Computed values

Cs3BiO3 [No. 198] by r2SCAN+rVV10 → computed bandgap 3.56 eV